* Hf$_{3}$Sn [Pm-3n]: r2SCAN+SOC electronic DOS in a window of about ±0.2 eV centered on the Fermi energy 1.108 states/eV per atom
* MoSn4S8Se2 [P3m1]: OFR2 electronic DOS in a window of about ±0.4 eV centered on the Fermi energy 0.184 states/eV per atom
* NiSnBiSb [Pm]: HSE electronic DOS in a window of about ±0.2 eV centered on the Fermi energy 0.367 states/eV per atom
* Pb2STe [R-3m], R3m order with 50% unlike pairs: GGA-PBEsol calculated E$_{gap}$ 0.41 eV
* In$_{3}$Al$_{2}$B$_{3}$P$_{8}$ [P222], +1% (010) biaxial strain: MS-B86bl calculated E$_{gap}$ 0.85 eV
* IrCuAl$_{2}$ [Cmme]: GGA-PBEsol electronic DOS in a window of about ±0.2 eV centered on the Fermi energy 0.080 states/eV per atom
* GeScGaTe$_{4}$, 2D form: GGA-PBEsol (remark: doubtful) WF 5.48 eV
* C$_{4}$H$_{5}$BrN$_{2}$O [P-1], under 4 GPa pressure: r2SCAN+D3(BJ) calculated E$_{gap}$ 3.61 eV